Simulation summary

Within HSE06, the Mg-Zr-Co compound MgZrCo (Cmcm) (remark: without LO-TO splitting) is found to have a top zone-centre optical mode of 280 cm^-1.

Within GFN1-xTB (tight binding), InB4P5 (Imm2) (remark: doubtful: it relaxed to a cell whose proportions differ from the given one's by over 8%; without LO-TO splitting) is found to have a top zone-centre optical mode of 761 cm^-1.

ordered GeS0.5Se1.5 (Cm) (-2.4% biaxial strain in the (001) plane) was studied in r²SCAN+D3(BJ) (remark: without LO-TO splitting), where its top zone-centre optical mode equals 419 cm^-1.

Within HISS, zirconium tin oxide (ZrSnO4) (Cmmm) (at 8 GPa) (remark: without LO-TO splitting) is found to have a top zone-centre optical mode of 846 cm^-1.

ICl3 (P-1) (at 4 GPa) was studied in r²SCAN+D3(BJ) (remark: without LO-TO splitting), where its top zone-centre optical mode equals 359 cm^-1.

Mg2CdHgZn2Te6 (P2) (-2.4% biaxial strain in the (001) plane) was studied in PBEsol (remark: without LO-TO splitting), where its top zone-centre optical mode equals 285 cm^-1.

copper indium gallium oxide (Cu3In2GaO6) (C2/m) was studied in r2SCAN (remark: without LO-TO splitting), where its top zone-centre optical mode equals 690 cm^-1.

Al2SSe2 (Imm2) was studied in r2SCAN (remark: without LO-TO splitting), where its top zone-centre optical mode equals 493 cm^-1.